Calculated properties

| Formula | System | Theory | Remark | +1/0 CTL referenced to the VBM of amorphous Si3N4 [eV] | 0/-1 CTL referenced to the VBM of amorphous Si3N4 [eV] |
|---|---|---|---|---|---|
| N vacancy in the near-interface region of a SiO2/Si3N4 heterostructure | 1.1 Å deep in the a-Si3N4 layer measured from interface 2, bonded to 3 Si | r2SCAN | one site in one model; the defect moves or rebonds away from this site; the same calculation in HSE06 missed its lab check | 1.63 | 2.13 |